Task: estimate the PBEsol result for Si diffusion in bulk Al (remark: the same calculation in r2SCAN missed its lab check).
Answer: migration barrier of the pair of substitutional Si and a vacancy on Al sites 0.57 eV